At the r2SCAN level, a (110) slab of Ag$_{3}$BaY$_{2}$ (thickness ≈ 8 Å, indices referred to the ordered cell, Ca substituted for the outermost Ba) shows a calculated band gap of 0.00 eV.
According to PET-OMat-S+D3(BJ) (machine-learned potential), monoclinic Ba$_{4}$Bi$_{4}$GeSn (space group Cm) has a formation energy of -0.67 eV per atom.
At the SevenNet-0 (machine-learned potential) level, a neutral tantalum vacancy in tetragonal Cl$_{5}$Rb$_{2}$STa (space group I4mm) (vs. pure elements, 36 atoms/cell) shows a formation energy of 5.76 eV.
According to r2SCAN, the rhombohedral Al$_{3}$CoCu (11$\bar{2}$0) surface (space group R3m) (slab thickness = 8.2 Å) has a net magnetic moment of 0.32 μB per atom.